Calculated properties

Within LDA+U, Cd3Zn2SSe4 (R3m) is found to have an electron effective mass of 0.08 m₀. RbBa2TlI6 (R3) was studied in r²SCAN+D4, where its electron effective mass equals 1.30 m₀. K3AgBr3I (Cm) was studied in r²SCAN+SOC, where its electron effective mass equals 0.40 m₀. Within LDA, MgPb2SSe2 (P-3m1) (remark: doubtful) is found to have an electron effective mass of 0.24 m₀. CdZn3Se3Te (Pmm2) was studied in r²SCAN-L, where its electron effective mass equals 0.11 m₀. Within AM05, Sn3Ge3SeSTe4 (Cm) (remark: doubtful: the gap is so narrow that the bands may be inverted) is found to have an electron effective mass of 0.18 m₀. Within r²SCAN+D3(BJ), YGa2AlN4 (Pmm2) is found to have an electron effective mass of 0.24 m₀. Within PBEsol, CsRbCa2Sb2 (P4mm) (remark: doubtful) is found to have an electron effective mass of 0.59 m₀. SnBi4S7 (P-3m1) was studied in r²SCAN+rVV10, where its electron effective mass equals 0.25 m₀. GaAlSb2 (Pmm2) was studied in MGGAC (remark: doubtful), where its electron effective mass equals 0.18 m₀. Within r2SCAN, LaAuOSe (P4/nmm) is found to have an electron effective mass of 0.24 m₀. Within AM05, BaSiSe3 (C2/m) is found to have an electron effective mass of 0.72 m₀. Within HSE06, NaLiSn2F6 (R3) is found to have an electron effective mass of 0.66 m₀. Within PBEsol+D3(BJ), RbKAu2C4 (I4/mmm) (remark: doubtful) is found to have an electron effective mass of 0.48 m₀. Cs3La3S3Te2Se (Cm) was studied in r²SCAN+SOC (remark: doubtful), where its electron effective mass equals 0.60 m₀. Within LDA, Zn4SSe2Te (Amm2) is found to have an electron effective mass of 0.10 m₀.